Calculated properties

alpha-quartz SiO2 in P3221, N on O's site next to interstitial Cu, charge -1, spin 1/2, about C1 symmetry, nucleus: O with 2 Si at 1.60 to 1.74 Å and 1 Cu at 2.36 Å, 2.36 Å from the atom with the most spin
functional: HSE06
remark: this charge is never the stable one
¹⁷O principal hyperfine coupling constant (smallest in magnitude): -134 MHz
intermediate-magnitude principal value of the ¹⁷O hyperfine tensor: -135 MHz
¹⁷O HFC principal value A_ii (greatest in magnitude): -214 MHz
core-polarisation term of the isotropic ¹⁷O HFCC: 19.9 MHz